DFT results

B2AsP (I-42d) was studied in r²SCAN+rVV10, where its crystallographic density Dx equals 4.21 g/cc, its energy relative to the most stable decomposition products equals 9 meV/atom and its cohesive energy equals 5.11 eV atom⁻¹.
Fm-3m Cu(110) on Fm-3m ZrO2(110) was studied in r²SCAN+rVV10, where its minimum interfacial distance equals 1.97 Å and its interfacial dipole equals 1.78 eV.
Within r²SCAN+rVV10, F-43m InAs(110) on Pnma Ca2Ge(011) is found to have a separation work of 1.20 J/m^2, a minimum interfacial distance of 2.74 Å and an interfacial dipole of 1.86 eV.
Rh(111) on CaF2(110) (fluorite structure) was studied in r²SCAN+rVV10 with HSE06 band edges, where its electron Schottky barrier equals 4.65 eV.